- Hf2ZrSTe4Se (Cm): optB88-vdW (remark: doubtful: it includes the strain energy of another functional's geometry) energy of mixing from Hf2ZrSSe5 and Hf2ZrSTe5 in the Cm structure 2.399 meV/atom
- Ge2SiC (No. 31): DFT-PBEsol energy of formation 0.22 eV/atom
- NbCo2 (No. 227), vanadium substituting for niobium, 1 in 8: DFT-PBEsol (remark: doubtful) net spin moment of the cell 0.848 μB
- In3GaSb4 (No. 8), (010)-oriented surface, 6.9 Å film: DFT-PBE electron affinity 4.35 eV
- zircon-type gadolinium orthovanadate: DFT-PBE net moment 1.17 μB/atom
- 1T-tin(IV) selenide, 2D sheet, 1 layer: HSEsol calculated band gap 1.38 eV; vs lab value: bulk SnSe2 (P-3m1): band gap 1.02 eV
- CCOC (Ca2CuO2Cl2) (No. 139), (100)-oriented surface, 3.8 Å film: DFT-PBE density of states within about 0.2 eV of the Fermi level 0.191 states/eV per atom
- VZr (No. 221), neutral vacancy on the zirconium sublattice, 32-atom cell: DFT-PBEsol density of states within about 0.4 eV of the Fermi level 1.238 states/eV per atom, net spin moment of the cell 0.011 μB, largest spin moment on one atom 1.953 μB
- Ga4GeS8 (No. 12): DFT-PBEsol (remark: doubtful: it relaxed to a cell whose proportions differ from the given one's by over 8%) energy of formation -0.50 eV/atom
- strontium disulfide (SrS2) (No. 140), neutral sulfur interstitial, 24-atom cell, S-rich: WC (remark: doubtful: it includes the strain energy of another functional's geometry) defect formation energy 1.28 eV
- HfSSe (C2/m), sheet, 2 layers: GLLB-SC hole mass (harmonic mean over directions) 0.227 m_e
- α-quartz beryllium difluoride (No. 152), (0001)-oriented surface, 10.6 Å film: PBE+D3 electron affinity 2.49 eV
- InAlO3 (No. 155): DFT-PBEsol calculated widest gap near the Fermi level 2.494 eV, calculated gap between filled and empty levels 2.494 eV
- SnGeTe2 (No. 123), (110)-oriented surface, 12.2 Å film: DFT (LDA) ionization energy 4.35 eV
- Ga5AlN6 (No. 8), neutral vacancy on the nitrogen sublattice (site 1 of 6), 36-atom cell: DFT-PBE (remark: doubtful: the moment doesn't fit the electron count, so bands are partly filled on this k-mesh) net spin moment of the cell 0.576 μB, largest spin moment on one atom 0.073 μB
- Sc3AlN4 (C2/m), neutral Sc vacancy (site 2 of 2), 32-atom cell: DFT-PBE (remark: doubtful) net spin moment of the cell 0.197 μB, largest spin moment on one atom 0.087 μB
- CoNi3 (No. 139), (100)-oriented surface, 3.5 Å film: DFT-PBEsol net moment 1.00 μB/atom
- caesium dichloroiodide (CsICl2) (No. 166), (11-20)-oriented surface, 6.0 Å film: HSE06@PBE electron affinity 3.31 eV
- NaLiY2Se4 (No. 12): MACE-MPA-0 (machine-learned potential) volume 24.8 Å³/atom
- ZnCdSe2 (No. 115): DFT (LDA) shear modulus (Hill average) 16.20 GPa, Young's modulus (Hill average) 41.36 GPa
- Ga4P2SbAs (I-4), neutral Ga-on-As antisite, 40-atom cell, from the pure elements: DFT (LDA) (remark: doubtful: it includes the strain energy of another functional's geometry) defect formation energy 1.83 eV
- Fe2SbAsS2 (No. 2), (010)-oriented surface, 10.8 Å film: DFT-PBEsol (remark: doubtful) surface energy 1.25 J/m2
- Cu2BiSbS4 (No. 31): DFT-r2SCAN (remark: doubtful) mean electron mass 0.61 m_e
- SnGe3O8 (P2): DFT-r2SCAN lattice constant a 4.434 Å, lattice constant b 5.432 Å, lattice constant c 4.903 Å